formula	space group	case	theory	remark	result
bcc calcium metal	-	-	GGA-PBE	-	electronic density of states near the Fermi level (within about 0.2 eV) 1.557 states/eV per atom; average vF 3.132 10⁵ m/s; C11 13.46 GPa; C12 17.83 GPa; C44 10.34 GPa
ZnHg2Te3	Imm2	(010) plane strained biaxially by -0.75%	LDA	without LO-TO splitting	highest-frequency Γ mode without LO–TO splitting 184 1/cm
NiCu2Ag	F-43m	using the AgCu2Al cell parameters	revPBE	-	electronic density of states near the Fermi level (within about 0.2 eV) 0.511 states/eV per atom; average vF 5.213 10⁵ m/s; largest on-site spin moment 0.000 μ_B
EuAu4Pb6	I-42m	-	PBE+U	-	largest on-site spin moment 6.750 μ_B